Simulation summary

According to r²SCAN+rVV10, ZrO₂ + 6.25 at.% Y (cation basis), orthorhombic Pbca, antipolar, with 1.56% of O sites empty to balance the dopant charge (epitaxially strained to the (111) plane of the polar phase at +1% biaxial strain, in its own lowest-energy orientation, single Zr₃₀Y₂O₆₃ SQS) has an effective coordination number (ECN) of Y of 6.4, a mean Y bond length of 2.270 Å, an effective coordination number (ECN) of Zr of 6.7, a mean Zr bond length of 2.154 Å, an effective coordination number (ECN) of O of 3.4 and a mean O bond length of 2.157 Å.

At the r²SCAN+rVV10 level, t-phase Hf₀.₅Zr₀.₅O₂ (P42/nmc) with 12.5% Y (cation-site basis) and 3.12% compensating O vacancies (O-site basis) (epitaxially strained to the (001) plane of the polar phase at +2% biaxial strain, in its own lowest-energy orientation, single Hf₁₄Zr₁₄Y₄O₆₂ SQS) (remark: the tetragonal cell is distorted, and is tetragonal only on average) shows an effective coordination number (ECN) of Y of 7.6, a mean Y bond length of 2.351 Å, an effective coordination number (ECN) of Hf of 6.1, a mean Hf bond length of 2.126 Å, an effective coordination number (ECN) of Zr of 6.3 and a mean Zr bond length of 2.146 Å.